DFT results

* SSn in P2$_1$/m, #11, ε$_{biax}$ = +1.5% in the (010) plane: PET-MAD-S 1.6 (machine-learned potential) total energy per atom referenced to zero strain 1.317 meV/atom, average in-plane stress (σ$_{xx}$ + σ$_{yy}$)/2 (tensile > 0) 0.529 GPa
* Sn3Pb3Se5Te in P4mm: PET-OMAD-S (machine-learned potential) (remark: without LO-TO splitting) ω$_{max}$(Γ) 139 cm-1
* In$_5$Te$_6$ in C2/m, #12: PET-OMAD-S (machine-learned potential) ΔH$_f$ -0.28 eV per atom
* Al$_5$Cr$_2$V$_2$ in Immm, #71, +2% equibiaxial strain in (001), other strain components zero: rVV10 density of states within about 0.2 eV of the Fermi energy 0.845 states/eV per atom, near-E$_F$ spin polarization -1.96 %, largest single-site spin moment (m$_{max}$) 1.444 Bohr magnetons, total energy per atom referenced to zero strain 10.75 meV/atom, average in-plane stress (σ$_{xx}$ + σ$_{yy}$)/2 (tensile > 0) 5.635 GPa
* SrCd5Bi4 in P-3m1: SevenNet-l3i5 (machine-learned potential) (remark: without LO-TO splitting) ω$_{max}$(Γ) 97 cm-1
* Ag$_2$CdSeSiTe$_3$ in P1, #1, P1 chemical order, 42% hetero-pairs: HSE06 atomic volume 30.2 Å3/atom
* RhFe7 in Fm-3m: PBEsol (remark: doubtful: the run may have ended in a false, metastable or unconverged electronic or spin state) ΔH$_f$ 0.08 eV per atom
* FeLaSi$_3$ in I4mm, #107: r2SCAN a 4.165 Å, lattice constant c 9.760 Å, density 5.473 g/cm³, mean distance to the closest neighbouring atom 2.421 Å, minimum first-shell distance around Fe 2.252 Å, longest Fe–neighbour distance in the first coordination sphere 2.288 Å
* BaHfO$_8$Sb$_2$ in C2/m, #12, keeping the BaHfAs$_2$O$_8$ lattice: HSE06 calculated min. direct gap 4.352 eV
* N-Nb$_2$O$_5$ in C2/m, #12, ε$_{biax}$ = -1.5% in the (100) plane: PBEsol total energy per atom referenced to zero strain 4.943 meV/atom, average in-plane stress (σ$_{xx}$ + σ$_{yy}$)/2 (tensile > 0) -3.742 GPa
* PdPtRuSi$_3$ in P4mm, #99: MACE-MPA-0 (machine-learned potential) (remark: doubtful: it relaxed to a cell whose proportions differ from the given one's by over 8%) softest optical mode frequency at q = 0 (negative if unstable) -91.41 cm-1
* MnS$_2$Te in R$\bar{3}$m, #166, ε$_{biax}$ = -2% in the (0001) plane: r2SCAN (remark: doubtful) atomic volume 21.4 Å3/atom
* Co$_2$CuVZr$_2$ in P$\bar{1}$, #2: HSE06 calculated E$_{gap}$ 0.00 eV
* Ag$_3$GdSi$_2$ in Imma, #74: PBE+U total magnetic moment per atom 1.25 μ_B/atom
* CoNi$_3$ in P6$_3$/mmc, #194, ε$_{biax}$ = -2.4% in the (0001) plane: EAM (force field) total energy per atom referenced to zero strain 16.65 meV/atom, average in-plane stress (σ$_{xx}$ + σ$_{yy}$)/2 (tensile > 0) -10.63 GPa
* GeSi3 in P-4m2: PBEsol bulk modulus B 88 GPa